| Crystal | System | Method | Remark | Binding energy of the Cu 2p3/2 photoemission line (zero at the Fermi level, calibrated using one measured line) [eV] | E_B(Cu 2p3/2) − E_B(substrate Cu 2p3/2) [eV] | Cu 2p3/2 CLS in the initial-state approximation, relative to the substrate peak [eV] | Final-state relaxation term in BE(Cu 2p3/2) − BE(substrate Cu 2p3/2) [eV] |
|---|---|---|---|---|---|---|---|
| bare Cu(111) | surface Cu atom (bonded to H and 9 Cu, and to Si of the adsorbate; 0.1 Å above the adsorbate-free surface's top heavy atom) beside the adsorbed product of the step SiH3* → SiH2* + H* (earlier: SiH4 dissociates at its bond to H), coverage 1.14 per nm² | r²SCAN ΔSCF on r²SCAN+rVV10 geometries | its lab check passed, but had no case like this; the product may have lower forms | 933.02 | 0.22 | 0.27 | -0.05 |